At the r2SCAN level, Tm3Fe2Ge3 [Cmcm] (remark: 4f moments left out) shows a largest atomic moment of 2.62 μB, a magnetisation of 0.03 T, a size of the spin polarisation at Fermi level of 10 % and a lead of parallel spins over the best other order of -60 meV per magnetic atom.
According to r2SCAN, actinium neptunium oxide (Ac$_6$NpO$_{12}$) [R-3] has a bulk modulus of 115 GPa.
According to r2SCAN, platinum bismuth telluride (Pt$_3$Bi$_4$Te$_2$) [P31m] has a ratio of the second-greatest to the greatest of the three principal plasma energies of 1, a share of sunlight that a flat surface absorbs of 34 %, a transmittance of daylight through a film 10 nm thick of 22 %, a plasmonic quality −ε1/ε2 at 633 nm of 0.19, a reflectance at 633 nm of 56 % and a contrast of the reflectance between polarisations at 633 nm of 4 points.
According to r2SCAN+U, a (110)-oriented clinopyroxene MnGeO$_3$ surface has a surface energy of 0.76 J/m2.
According to r2SCAN, the (012) facet of MgAg$_6$Sn intermetallic [Pmm2] has a surface energy of 0.84 J/m2.
According to HSE06, potassium magnesium chloride (K$_4$MgCl$_6$) [Im-3m] has a computed band gap of 6.28 eV.
At the AMSET without the carriers' screening of phonons (r2SCAN's bands fitted to HSE06's, with spin-orbit coupling) level, Li2SnS3 [C2/c] shows a mobility of electrons at 900 K by AMSET of 2 cm²/(V s), a peak power factor with electrons at 900 K by AMSET of 3.4 μW/(cm K²), a Seebeck coefficient with 10¹⁹ electrons per cm³ at 900 K by AMSET of -476 μV/K, a peak figure of merit with electrons at 900 K for an assumed lattice of 0.27, a mobility of electrons at 900 K by AMSET along the second-best axis of 2 cm²/(V s) and a rate at which polar phonons scatter electrons in the pure crystal at 900 K of 603.1 per ps.
At the r2SCAN level, Ga11Se16 [P-4m2] shows a net magnetic moment of 0.00 μB/atom.
At the anisotropic Eliashberg theory in r2SCAN level, Er$_2$CuGa intermetallic [P4/mmm] shows a superconducting temperature by anisotropic Eliashberg theory in r2SCAN of 0.7 K.
According to r2SCAN, Ti$_8$Al$_4$C$_3$O [P-3m1] has a formation energy of -0.98 eV/atom.
According to PBEsol, Ag2Pd14Te9 [I4/m] has a net magnetic moment of 0.00 μB/atom.
According to r2SCAN, calcium zinc oxide (Ca$_4$ZnO$_5$) [R-3m] has an electronic permittivity by r2SCAN of 3.77.